Computed values

Formula & Functional & E − E$_{initial}$ [eV] \\
\hline
Ge: germanium with 1 F and 1 Ge added, in charge state +1, structure 61c61d & r²SCAN & -0.47 \\
Si: silicon with 2 As added and 3 Si removed, structure 7ac910 & PBEsol & 0.55 \\
MoS2: monolayer MoS2 with 2 O and 1 H added, and 1 Mo removed, structure 7f23a3 & PBEsol & -0.35 \\
SiO2: α-quartz with 1 N and 3 O added, in charge state −1, structure efd00d & PBEsol & -1.91 \\
GaN: GaN with 1 C, 1 O and 1 H added, and 2 Ga and 1 N removed, structure ef134e & PBEsol & 0.12 \\
m-ZrO$_2$ with 1 Cl, 1 Nb and 1 O added and 1 Zr removed (configuration 759681) & PBEsol & -0.05 \\
HfO2: the (−111) surface of monoclinic HfO2 with 3 F, 1 O and 2 H added, structure 5f5240 & r²SCAN & -4.23 \\
MgO: MgO with 3 N added, in charge state +1, structure fdd0ad & r²SCAN & -7.69 \\
In2O3: In2O3 with 1 N and 2 Sn added, and 2 In removed, in charge state +1, structure a585bc & PBEsol & 1.01 \\
MoSe2: monolayer MoSe2 with 1 F, 2 Mo, 1 O and 2 H added, structure 0e7599 & PBEsol & -3.81 \\
Al2O3: the α-Al2O3(0001) surface with 1 Cl, 1 F and 2 H added, and 1 O removed, structure befe4e & PBEsol & -0.90 \\
TiN: the TiN(001) surface with 1 Hf, 1 N and 2 H added, structure 93dc1a & r²SCAN & -5.85 \\